DFT results

Within r²SCAN ΔSCF on r²SCAN+rVV10 geometries, a C atom (bonded to 3 H and C; C-C 1.53 Å; the 2nd highest in binding energy of 3 such; one of 3 alike) of gaseous N,N'-di-tert-butylacetamidine (HtBu-amd) (in the isolated-molecule limit) is found to have a binding energy E_b of the carbon 1s level with respect to the vacuum level on a scale anchored to one measured peak of 289.90 eV, a XPS chemical shift of C 1s vs. C bonded to 4 H in CH₄(g) of -0.94 eV, an initial-state component of the C 1s binding energy shift with respect to C coordinated by 4 H atoms in gaseous CH₄ of 0.00 eV and a C 1s final-state shift (screening part only) vs. C bonded to 4 H in CH₄(g) of -0.94 eV. hexafluoroacetylacetone (enol) adsorbed on TiN(111), with a full layer of O in the places of the next N, and H on one O in three (coverage 1.08 per nm², intact) was studied in rev-vdW-DF2 (remark: not checked against measurements; an idealized termination; a bond of the surface opens), where its adsorption energy (negative if bound) equals -0.88 eV. S_Si at the (112)[1-10] symmetric tilt grain boundary in C11b WSi₂ (most stable site, solute coverage of 1 atom per 0.82 nm²) was studied in r2SCAN, where its shortest S–Si interatomic distance involving the solute equals 2.24 Å, its shortest S–W interatomic distance involving the solute equals 2.46 Å, its S solute charge from Bader analysis equals -1.21 e and its Voronoi volume V_V of solute S equals 16.2 Å^3. Within a collision-limit estimate on PBE0-D3(BJ), the gas-phase reaction Ru(CO)4(py) → Ru(CO)4 + pyridine (py: pyridine) (remark: not checked against measurements) is found to have a log10 of an upper bound on the high-pressure rate constant in s⁻¹ at 200 °C of 6.5, a log10 of an upper bound on the high-pressure rate constant in s⁻¹ at 300 °C of 8.6 and a log10 of an upper bound on the high-pressure rate constant in s⁻¹ at 400 °C of 10.0. Within RPBE//rev-vdW-DF2, H₂O(a) + I(a) → HI(a) + OH(a) on NbSi₂(10-12) (Si-terminated) is found to have an energy barrier measured from the isolated adsorbed reactants of 0.91 eV. Within r²SCAN+rVV10, the etch step (*N)2(*NH)SiF + HF(g) → (*N)2SiF2···*NH2 (HF adding across the Si-N back bond (to *NH); biaxially strained by -2%) on β-phase Si₃N₄ (0001) surface functionalized with NH₂ at 6.0 groups/nm² and NH at 6.0 groups/nm² (simulation cell of 1.44 nm²) (remark: charges from the smooth valence density) is found to have a transition-state Bader charge q of the reacting silicon atom of 3.14 e, a transition-state Bader charge q of the reacting nitrogen atom of -1.89 e, a transition-state Bader charge q of the reacting fluorine atom of -0.83 e and a transition-state Bader charge q of the reacting hydrogen atom of 0.56 e. An ordered monolayer of the sulfonic acid C8H18O3S (R-SO3H → RSO3* + ½ H2, R = octyl) on bare Co(0001) surface (3.17 molecules/nm², 1 per cell) was studied in rev-vdW-DF2, where its count of tail torsion angles in the gauche state equals 0 per cell, its mean count of surface attachment bonds equals 2 per molecule and its mean bond length between adsorbate O and surface Co equals 1.98 Å. Zr-site Rh (RhZr) in monoclinic zirconia (M_tot = 1 μ_B at q = -2, M_tot = 0 μ_B at q = -3) was studied in DD-r²SCAN (remark: one charge is never the lowest (negative U); the host also self-traps holes; such values missed their lab check), where its emission FWHM at 0 K for hole capture in charge state -3 equals 0.50 eV.